* rhombohedral LaYSc2O6 [R3, No. 146], neutral vacancy on the Sc sublattice (V(Sc)) (site 1 of 2), pure-element reservoirs, 30-atom supercell: PBEsol defect formation enthalpy ΔH_f 11.2 eV
* tetragonal HfSnO4 [P-421m, No. 113], neutral vacancy on the Sn sublattice (V(Sn)), pure-element reservoirs, 48-atom supercell: MACE-MPA-0 (machine-learned potential) defect formation enthalpy ΔH_f 10.4 eV
* Li2BaTa2O7 [I4/mmm], neutral Ta interstitial, 24-atom cell, from the pure elements: rSCAN (remark: doubtful: it includes the strain energy of another functional's geometry) defect formation enthalpy ΔH_f 3.1 eV
* YSi2TaO8 [I-4m2], neutral Si vacancy (site 1 of 2), 36-atom cell, from the pure elements: LDA (remark: doubtful: it includes the strain energy of another functional's geometry) defect formation enthalpy ΔH_f 11.3 eV
* trigonal InGaAlAs3 [P3m1, No. 156], neutral In-on-As antisite (In(As)) (next to 1 Al and 3 In), pure-element reservoirs, 24-atom supercell: PBE+D4 (remark: doubtful) defect formation enthalpy ΔH_f 2.1 eV
* orthorhombic GeSiO4 [C2221, No. 20], neutral interstitial Si (Si(i)), pure-element reservoirs, 24-atom supercell: PET-MAD-S 1.6 (machine-learned potential) defect formation enthalpy ΔH_f 3.2 eV
* cubic Li4ZnCd3As4 [P-43m, No. 215], neutral vacancy on the Li sublattice (V(Li)) (4-fold site), pure-element reservoirs, 24-atom supercell: PBE defect formation enthalpy ΔH_f 1.6 eV
* tetragonal In2PN [P-4m2, No. 115], neutral vacancy on the N sublattice (V(N)), pure-element reservoirs, 32-atom supercell: PBE defect formation enthalpy ΔH_f 0.4 eV